First-principles data

crystal & symmetry & system & method & average distance between the defect Li atom and 4 neighboring O atoms [Å] \\
\hline
wurtzite ZnO & P6$_3$mc & Zn-site Li (Li$_\text{Zn}$), charge state -1, C_3v symmetry & PBEsol at r2SCAN's lattice & 1.971 \\